AlSnS2 in R-3m, no. 166, (11-20) surface plane, 6.9 Å slab | BLYP (remark: doubtful: it includes the strain energy of another functional's geometry) | surface energy σ -0.07 J/m²
NbMnFeAl in F-43m, no. 216, (110) surface plane, 10.4 Å slab | SevenNet-0 (machine-learned potential) | surface energy σ 1.96 J/m²
Zn5S4Te in I-4, (100) surface, 13.0 Å film | MACE-MPA-0 (machine-learned potential) | surface energy σ 0.75 J/m²
Hf2Rh2In in P4/mbm, no. 127, (100) surface plane, 11.3 Å slab | SevenNet-l3i5 (machine-learned potential) | surface energy σ 1.28 J/m²
MoPd3 in I4/mmm, no. 139, (100) surface plane, 3.8 Å slab | HSE06 hybrid DFT (remark: doubtful: it includes the strain energy of another functional's geometry) | surface energy σ 1.92 J/m²
CaIn2Ga2 in I4/mmm, no. 139, (100) surface plane, 6.8 Å slab | PET-OMat-S (machine-learned potential) | surface energy σ 0.47 J/m²
Ni5Al in P-62m, (10-10) surface, 14.9 Å film | MACE-MPA-0 (machine-learned potential) | surface energy σ 2.88 J/m²
ordered Zr0.75Ti0.25N in I4/mmm, no. 139, (100) surface plane, 11.2 Å slab | HSE06 hybrid DFT (remark: doubtful: it includes the strain energy of another functional's geometry) | surface energy σ 1.46 J/m²
Ti2CoGa3 in P6_3/mmc, no. 194, (10-10) surface plane, 13.0 Å slab | HSE06 hybrid DFT (remark: doubtful: it includes the strain energy of another functional's geometry) | surface energy σ 1.55 J/m²
ordered Mg2.5Zn0.5Ga2 in P4/mmm, no. 123, (110) surface plane, 4.7 Å slab | HSE06 hybrid DFT (remark: doubtful: it includes the strain energy of another functional's geometry) | surface energy σ 0.64 J/m²
ordered In0.2Ga0.8As0.2Sb0.8 in Imm2, no. 44, (100) surface plane, 6.5 Å slab | HSE06 hybrid DFT | surface energy σ 0.55 J/m²
BaAg2GeS4 in I222, no. 23, (010) surface plane, 10.3 Å slab | PET-OMat-S (machine-learned potential) | surface energy σ 0.20 J/m²
AgCuGeSe3 in Cc, no. 9, (010) surface plane, 6.0 Å slab | HSE06 hybrid DFT (remark: doubtful: it includes the strain energy of another functional's geometry) | surface energy σ 0.33 J/m²
InAu2Sb in R-3m, no. 166, (11-20) surface plane, 10.4 Å slab | HISS (remark: doubtful: it includes the strain energy of another functional's geometry) | surface energy σ 0.60 J/m²
TaIr2 in Cmmm, no. 65, (010) surface plane, 6.0 Å slab | MACE-MPA-0 (machine-learned potential) | surface energy σ 2.83 J/m²
Pt4CuGa in C2/m, no. 12, (100) surface plane, 11.0 Å slab | r2SCAN meta-GGA | surface energy σ 1.78 J/m²
YScTe in P4/nmm, no. 129, (100) surface plane, 12.6 Å slab | HSE06 hybrid DFT (remark: doubtful: it includes the strain energy of another functional's geometry) | surface energy σ 0.85 J/m²
InAl2B2As5 in Cm, no. 8, (010) surface plane, 7.5 Å slab | HSE06 hybrid DFT | surface energy σ 0.63 J/m²
Sr3Al2Si2 in Immm, no. 71, (010) surface plane, 7.1 Å slab | r2SCAN meta-GGA | surface energy σ 0.94 J/m²
CaNiGe in P4/nmm, no. 129, (100) surface plane, 10.3 Å slab | r2SCAN meta-GGA | surface energy σ 0.98 J/m²
YSbS3 in P2_1/m, no. 11, (010) surface plane, 6.1 Å slab | HISS (remark: doubtful: it includes the strain energy of another functional's geometry) | surface energy σ 0.59 J/m²
MgTiAu4 in P4/mmm, no. 123, (110) surface plane, 9.6 Å slab | SevenNet-l3i5 (machine-learned potential) | surface energy σ 0.62 J/m²
Sr2Pb in Pnma, no. 62, (001) surface plane, 10.1 Å slab | HISS (remark: doubtful: it includes the strain energy of another functional's geometry) | surface energy σ 0.54 J/m²
TiCo5 in Cmmm, no. 65, (100) surface plane, 5.2 Å slab | MACE-MPA-0 (machine-learned potential) | surface energy σ 2.59 J/m²